WC gives triclinic BiSbAs2O10 in P-1, triclinic ((100) plane strained biaxially by +1%) (remark: doubtful) a directional harmonic mean hole mass ⟨1/mh*⟩⁻¹ of 2.893 mₑ. optB88-vdW predicts that CaPb2Sn3O9 in P4mm (remark: doubtful) has a directional harmonic mean hole mass ⟨1/mh*⟩⁻¹ of 1.701 mₑ. vdW-DF-cx gives tetragonal LiZnNbO4 in P4122, tetragonal (uniaxial strain ε = +0.8% along [001]) a directional harmonic mean hole mass ⟨1/mh*⟩⁻¹ of 2.646 mₑ. DFT (PBEsol) gives cubic KCaZrBiO6 in F-43m, cubic (remark: doubtful) a directional harmonic mean hole mass ⟨1/mh*⟩⁻¹ of 1.355 mₑ. PBE+D3(BJ) predicts that monoclinic Hf3ZrS8 in P2/m, monoclinic has a directional harmonic mean hole mass ⟨1/mh*⟩⁻¹ of 0.642 mₑ. DFT (PBEsol) predicts that monoclinic Ta3VN4O4 in Cm, monoclinic (remark: doubtful) has a directional harmonic mean hole mass ⟨1/mh*⟩⁻¹ of 1.491 mₑ. DFT (r2SCAN) gives monoclinic BaSrHfZrO6 in P2/m, monoclinic (at a pressure of 4 GPa) a directional harmonic mean hole mass ⟨1/mh*⟩⁻¹ of 1.259 mₑ. PBEsol+U gives Mg4HfTiO8 in P2221 (remark: doubtful) a directional harmonic mean hole mass ⟨1/mh*⟩⁻¹ of 1.307 mₑ. DFT (PBE) gives rhombohedral Cd2AlIn3O8 in R-3m, rhombohedral ((0001) plane strained biaxially by +1.2%) (remark: doubtful) a directional harmonic mean hole mass ⟨1/mh*⟩⁻¹ of 1.670 mₑ. DFT (PBE) gives rhombohedral Mg2SnGeO6 in R3, rhombohedral (uniaxial strain ε = +1% along [11-20]) (remark: doubtful) a directional harmonic mean hole mass ⟨1/mh*⟩⁻¹ of 1.933 mₑ. rev-vdW-DF2 predicts that BaSnO2 in P4mm (remark: doubtful) has a directional harmonic mean hole mass ⟨1/mh*⟩⁻¹ of 0.868 mₑ. rev-vdW-DF2 predicts that cubic Sc3InN4 in P-43m, cubic (biaxially strained by +1% in the (111) plane, cell otherwise fixed) (remark: doubtful) has a directional harmonic mean hole mass ⟨1/mh*⟩⁻¹ of 3.681 mₑ.